formula & symmetry & case & method & remark & result \\
\hline
InAs:Sb (F-43m, N_Sb = 2.8×10²⁰ cm⁻³, 1.56% of As sites) & - & periodic impurity array (q = 0), undoped r2SCAN+rVV10 latt. params., w/o SOC & r²SCAN & not checked against measurements & E_V(doped) − E_V(undoped) with the host cores aligned 0.018 eV; unfolded spectral weight of the valence band maximum 99 %; VBM weight on Sb 3.3 %; host-core-aligned shift of the conduction band minimum (CBM) with doping 0.022 eV; unfolded weight at the conduction band edge E_c 99 %; Sb contribution to the conduction band minimum 0.6 % \\
amorphous mixed oxide of indium, gallium and zinc in the atomic proportions 3:1:1 & - & In atom (bonded to 5 O; to 4 O without the defect; 2.99 Å from the defect) at interstitial H (charge -1; as a hydroxyl; nearest metals Ga at 2.4 Å, Ga at 2.4 Å, In at 3.0 Å, In at 3.0 Å and Zn at 3.3 Å) & r²SCAN & not checked against measurements; a learned potential made the glass; metals trap two of the electrons, and in HSE06 such forms are almost never as stable as charge +1; includes a lasting rearrangement of the glass; without the cell's charged background, about 0.2 eV higher per unit of positive charge; with the core hole its sign may differ & In 1s BE shift (initial state only) vs. mean In BE of the defect-free film 0.08 eV; defect-induced initial-state shift in the In 1s binding energy of the same atom 0.15 eV \\
ScAl & Pm-3m & Cu on Sc's site & optB86b-vdW on r2SCAN geometries & not checked against measurements; may not be converged with the cell's size & Cu impurity formation energy, referenced to bulk Cu and bulk Sc 0.82 eV \\
ferroelectric orthorhombic HfO2 & - & pair made of Hf-site Y and an interstitial H atom (Y(Hf)–H(i)), charge +1, spin 1/2, about C1 symmetry, nucleus: Hf with 7 O at 2.09 to 2.25 Å, 2.1 Å from the atom with the most spin & r2SCAN on HSE06 geometries & the electron may be partly the host's own; the isotropic part lacks core polarization & A_iso(¹⁷⁷Hf) -17.6 MHz; ¹⁷⁷Hf anisotropic hyperfine parameter b (A∥ = a + 2b) -0.54 MHz \\
amorphous mixed oxide of indium, gallium and zinc in the atomic proportions 2:3:1 & - & O atom (bonded to 2 In and 1 Ga; 3.39 Å from the defect) at an O vacancy with one H 5.5 Å away (charge +1; as H on metal; the missing O was bonded to 1 In and 2 Ga; the metals nearest to the vacant site are Ga at 1.8 Å, Ga at 2.1 Å, In at 2.3 Å, Ga at 2.8 Å and Ga at 3.3 Å) & r²SCAN & such values missed their lab check; a learned potential made the glass & ¹⁷O quadrupole coupling constant (C_Q) 4.73 MHz; electric field gradient asymmetry parameter 0.81 \\
adsorbed CH3CO on Rh(100) & - & - & rev-vdW-DF2 & this method missed its lab check & E_form (ref. CH4(g), H2O(g), H2(g)) 1.05 eV \\
Sn-doped polar orthorhombic HfO2 (Pca2₁) with Sn on 6.25% of cation sites & - & (001) film, +2% biaxial strain, Hf30Sn2O64 SQS cell, homogeneous polarization switching via Pbcm with O crossing the cation planes & LDA & not checked against measurements & ferroelectric switching barrier 160.3 meV per formula unit; reaction energy of polarization switching, E_final − E_initial, without dopant rearrangement 0.2 meV per formula unit; ferroelectric polarization P_s along c, half of the total reversal 2P_s 71.0 μC/cm² \\
wurtzite GaN & - & pair made of Ga-site Mn and N-site O (Mn(Ga)–O(N)), charge 0, spin 5/2, about Cs symmetry, nucleus: Ga with 4 N at 1.92 to 1.96 Å, 3.17 Å from the atom with the most spin, mean of 2 alike & HSE06 & - & C_Q(⁶⁹Ga) -9.33 MHz; asymmetry parameter η 0.17; integrated spin magnetization in the atom's Voronoi volume 0.007 electrons; site-projected net spin of s character (PAW sphere) 0.002 electrons; l = 1 component of the spin population in the atom's PAW sphere 0.003 electrons; d-projected spin magnetization within the atom's PAW sphere 0.002 electrons \\
F-43m BAs with [Si_As] = 1.1×10²¹ cm⁻³ (3.12% of As sites) & - & non-SOC calculation, ordered array of neutral impurities, host at its undoped r2SCAN lattice constants & TASK on r2SCAN geometries & not checked against measurements & theoretical band gap of the pristine host 1.574 eV \\
rock-salt MgO & - & Mg-site Rh (Rh(Mg)), total magnetic moment 0 μB for q = +1 and 1 μB for q = 0 & r²SCAN & such values missed their lab check & 0 K emission peak width (FWHM) for capture of a CBM electron by the +1 charge state 0.75 eV; emission bandwidth at 0 K for hole capture by a center of charge 0 0.72 eV \\
the reaction Ta(CH3OH)(CH3O)4(NH2)* → Ta(CH3O)4(NH2)* + CH3OH* on N-terminated ε-TaN(10-11) & - & - & harmonic transition-state theory on rev-vdW-DF2 & this method missed its lab check on barriers & log₁₀ of the forward rate constant k_f (s⁻¹) at 200 °C 9.3; log₁₀ of the forward rate constant k_f (s⁻¹) at 300 °C 9.7; log₁₀ of the forward rate constant k_f (s⁻¹) at 400 °C 10.1 \\
p(2×1)-O/Mo(110) (0.5 ML, threefold hollow) & - & O atom (bonded to C and Si; one of 2 alike) of intact adsorbed Si(OEt)4, areal coverage of 0.89 per square nanometer & r2SCAN on r2SCAN+rVV10 geometries & at best metastable, as a reacted form is lower & ground-state QTAIM charge of O -1.39 e \\
single Hf adatom on the Ru(10-10) surface & - & - & r2SCAN+rVV10 & this method missed its lab check on metal adatoms; the slab's magnetism may be an artefact & energy of adsorption from the free atom (negative for stable adsorption) -7.789 eV \\
amorphous mixed oxide of indium, gallium and zinc in the atomic proportions 3:2:1 & - & O atom (neighbours Ga at 1.86 Å (which has 4 O), Zn at 1.92 Å (4 O), In at 2.15 Å (5 O); 2.91 Å from the defect) at an O vacancy (charge 0; the missing O was bonded to 3 In; nearest metals In at 1.7 Å, In at 2.0 Å, In at 2.3 Å, Ga at 3.0 Å and Ga at 3.5 Å) & r2SCAN with half a core hole & such values missed their lab check; a learned potential made the glass & O K-edge NEXAFS onset shift referenced to the same atom without the defect -0.68 eV; ΔE_centroid (O K-edge XAS, relative to the same atom without the defect) 0.02 eV \\
monoclinic ZrO2 & P21/c & pair made of O-site Cl and O-site N (Cl(O)–N(O)), charge +1, spin 1/2, on the O site with 3 Zr at a mean 2.09 Å and the O site with 3 Zr at a mean 2.09 Å, about C1 symmetry, nucleus: Cl with 3 Zr at 2.42 to 2.63 Å and 3 O at 2.65 to 2.71 Å, part of the defect, 2.8 Å from the atom with the most spin & r2SCAN on HSE06 geometries & this charge is never the stable one; the isotropic part lacks core polarization; in a test radical the isotropic part was over 25% off the all-electron value & ³⁵Cl isotropic hyperfine coupling constant -0.37 MHz; anisotropic ³⁵Cl hyperfine parameter b (A∥ = a + 2b) 0.67 MHz \\
Pb-substituted perovskite CaTiO3 (2 Pb on Ca sites per 8 formula units) & - & single stress-free SQS cell, P42mc & DD-PBE0 on r2SCAN+rVV10 geometries & not checked against measurements & theoretical electronic band gap 3.4 eV \\
a-Ga-Zn-O (cation ratio Ga:Zn = 1:5) & - & O atom (of a hydroxyl; neighbours Zn at 1.98 Å (which has 4 O), Zn at 2.02 Å (4 O), Zn at 2.03 Å (4 O); H at 1.008 Å; 1.01 Å from the defect) at interstitial H (charge +1; as a hydroxyl; nearest metals Zn at 2.4 Å, Zn at 2.5 Å, Zn at 2.5 Å, Zn at 2.6 Å and Zn at 2.6 Å), 1 eV line broadening, absolute energy scale set by the measured peak of ZnO & r2SCAN with half a core hole & not checked against measurements; a learned potential made the glass & O K-edge absorption cross section at the 1st of 3 peaks 0.88 Mb; O K-edge absorption cross section at the 2nd of 3 peaks 1.56 Mb; oxygen K-edge X-ray absorption cross section at peak 3 of 3 0.54 Mb \\
a-In-Ga-O (cation ratio In:Ga = 1:2) & - & O atom (bonded to 1 In and 2 Ga; 2.48 Å from the defect) at interstitial H (charge -1; as H on metal; nearest metals Ga at 1.6 Å, Ga at 1.8 Å, Ga at 2.9 Å, Ga at 3.1 Å and In at 3.2 Å) & r²SCAN & such values missed their lab check; a learned potential made the glass; usually not the lowest form at this charge; includes a lasting rearrangement of the glass & ¹⁷O quadrupole coupling constant (C_Q) 5.00 MHz; electric field gradient asymmetry parameter 0.26 \\
vapor-phase conversion of SiCl(CH3)3 and OH into SiCl(CH2)(CH3)2 and H2O by an abstraction mechanism & - & - & transition-state theory with Eckart tunneling on PW6B95-D3(BJ)//ωB97X-D3(BJ) & - & log₁₀ of the second-order rate constant (cm³ molecule⁻¹ s⁻¹) in the infinite-pressure limit at 100 °C -11.7; log₁₀ of the second-order rate constant (cm³ molecule⁻¹ s⁻¹) in the infinite-pressure limit at 200 °C -11.9; log₁₀ of the second-order rate constant (cm³ molecule⁻¹ s⁻¹) in the infinite-pressure limit at 300 °C -11.9; log₁₀ of the second-order rate constant (cm³ molecule⁻¹ s⁻¹) in the infinite-pressure limit at 400 °C -11.9 \\
bixbyite Sc2O3 & - & pair made of Sc-site Mg and O-site N (Mg(Sc)–N(O)), ground-state structure at each charge state q & HSE06 & the supercell may bias an open shell's anisotropy; not checked against measurements & Fermi level above E_V at which the stable charge state changes between +3 and +2, for a hydrostatic volume change of -1.5% 1.202 eV; Fermi level above E_V at which the stable charge state changes between +3 and +2, for a hydrostatic volume change of +1.5% 1.290 eV; (+3/+2) transition level above the valence band maximum under -2% biaxial (001) in-plane strain, for the lowest-energy orientation 1.036 eV; (+3/+2) transition level above the valence band maximum under +2% biaxial (001) in-plane strain, for the lowest-energy orientation 1.222 eV; (+3/+2) charge transition level above the VBM at -1% strain under uniaxial stress along [110], most favorable defect orientation 1.178 eV; (+3/+2) charge transition level above the VBM at +1% strain under uniaxial stress along [110], most favorable defect orientation 1.260 eV \\
hexagonal La2O3(0001) dosed from the pristine state to 11.6 adsorbed HF per nm² & - & 1.20 nm² supercell & r2SCAN+rVV10 & a rebuilt layer, which a real surface needn't reach & highest occupied energy level in the top half of the slab with respect to vacuum -5.98 eV; LUMO level of the upper half of the slab relative to vacuum -1.14 eV \\
InAlP2 & P-4m2 & C on Al's site & HSE06 & - & r_min(C–P), charge state q = +1 1.98 Å; off-center displacement of C (charge state +1) 0.00 Å; r_min(C–P), charge state q = 0 1.86 Å; off-center displacement of C (charge state 0) 0.62 Å; r_min(C–P), charge state q = -1 1.81 Å; off-center displacement of C (charge state -1) 0.83 Å \\
the reaction CH3OH* → CH3* + OH* on Ir(211) precovered with 1.6 hfac per nm² & - & 1.82 nm² cell, hfac: hexafluoroacetylacetonate & harmonic transition-state theory on r2SCAN+rVV10//rev-vdW-DF2 & the same calculation in rev-vdW-DF2 missed its lab check on clean surfaces' barriers; any barrier to entering the layer is left out & log10 of the unblocked reaction probability per gas-surface encounter at 300 °C (no blocking by the layer) -2.6 \\
single free-standing layer of hexagonal BN & - & one impact of a neutral 25 eV Ne atom, normally incident, impact parameters 0.71 Å (B, at the top) and 0.73 Å (N, at the top), 0 K, depth zero at the highest host atom, positive inward, negative outward & r2SCAN molecular dynamics & one trajectory, not a mean & ΔE_pot(t = 0.8 fs) 0.00 eV; ΔE_pot(t = 5 fs) 0.30 eV; ΔE_pot(t = 9.3 fs) 2.98 eV; ΔE_pot(t = 14.7 fs) 12.73 eV; ΔE_pot(t = 35.5 fs) 14.29 eV; ΔE_pot(t = 52.9 fs) 13.32 eV \\
gaseous Ru(allyl)(cod) & - & name: (allyl)(1,5-cyclooctadiene)ruthenium & binary-encounter-Bethe (BEB) theory on G0W0 levels//ωB97X-D3(BJ) & not checked against measurements & total electron-impact ionization cross section at 50 eV 37.5 Å²; total electron-impact ionization cross section at 70 eV 38.9 Å²; total electron-impact ionization cross section at 100 eV 37.4 Å²; total electron-impact ionization cross section at 200 eV 29.3 Å²; total electron-impact ionization cross section at 500 eV 17.0 Å²; total electron-impact ionization cross section at 1000 eV 10.3 Å² \\
amorphous mixed oxide of indium, gallium and zinc in the atomic proportions 1:3:6 & - & O atom (bonded to 2 In and 1 Ga; 2.40 Å from the defect) at interstitial H (charge +1; as a hydroxyl; nearest metals Ga at 2.4 Å, Ga at 2.5 Å, Zn at 2.8 Å, In at 3.4 Å and Zn at 3.5 Å) & r²SCAN & not checked against measurements; a learned potential made the glass; without the cell's charged background, about 0.2 eV higher per unit of positive charge; with the core hole its sign may differ & O 1s BE shift (initial state only) vs. mean O BE of the defect-free film -0.27 eV; defect-induced initial-state shift in the O 1s binding energy of the same atom 0.26 eV \\
InP & F-43m & ordered alloy with Al on 1 of 8 In sites, neutral In7AlP8 cell of symmetry F-43m, in tension along [111], other stresses relaxed & PBEsol & not checked against measurements; earlier instabilities weren't tested & ideal tensile strength (first maximum of the true stress) 12.9 GPa; ε_eng at peak tensile stress 17.5 %; change in ideal tensile strength relative to the pure host 3.3 % \\
antipolar o-Hf0.5Zr0.5O2 (010) film (Pbca, freestanding, 6 cation layers thick) & - & hkl relative to a 10.0 Å × 5.2 Å × 5.1 Å cell, alternating Hf and Zr cation planes, each surface covered with 2 HF per 51 Å² cell & r2SCAN+rVV10 & not checked against measurements; sensitive to the arrangement of H & mean cation–anion bond length in cation layer 1 (numbered from the higher-vacuum-level side) 2.103 Å; mean cation–anion bond length in cation layer 2 (numbered from the higher-vacuum-level side) 2.139 Å; mean cation–anion bond length in cation layer 3 (numbered from the higher-vacuum-level side) 2.141 Å; mean cation–anion bond length in cation layer 4 (numbered from the higher-vacuum-level side) 2.141 Å; mean cation–anion bond length in cation layer 5 (numbered from the higher-vacuum-level side) 2.139 Å; mean cation–anion bond length in cation layer 6 (numbered from the higher-vacuum-level side) 2.104 Å \\
the gas-phase dissociative ionization e⁻ + Al(NMe2) → Al + NMe2⁺ (rearranged) + 2 e⁻ & - & - & ωB97M-V//ωB97X-D3(BJ) & not checked against measurements & 0 K thermochemical limit for the reaction 9.56 eV \\
beta-Ga2O3 & C2/m & Ag on Ga's site, charge -1, spin 1/2, on the Ga site with 6 O at a mean 2.00 Å, about C1 symmetry, nucleus: O with 2 Ga at 1.80 Å and 1 Ag at 2.08 Å, 2.08 Å from the atom with the most spin & HSE06 & - & smallest-magnitude principal value of the ¹⁷O hyperfine tensor -63.9 MHz; intermediate-magnitude principal value of the ¹⁷O hyperfine tensor -64.1 MHz; oxygen-17 hyperfine interaction tensor eigenvalue farthest from zero -111 MHz; core correction A_1c to the ¹⁷O Fermi-contact hyperfine coupling 12.0 MHz \\
monolayer SnSe2 on a polar monolayer of α-In2Se3-type Al2Se3 & - & 1×1 on 1×1 cells, the polar layer strained to fit, the polar layer's dipole away from SnSe2, which lies on its sixfold side & rev-vdW-DF2 & not checked against measurements; sensitive to the choice of valence shells & interlayer binding energy 17.75 meV/Å^2; d_int (distance between the layers' facing atomic planes) 3.050 Å \\
the gas-phase protolysis Al(CH3O)F2 + CH3OH → Al(CH3O)2F + HF & - & - & r2SCAN-D4//ωB97X-D3(BJ) & - & reaction enthalpy ΔH_r (298 K) 46.4 kJ mol⁻¹ \\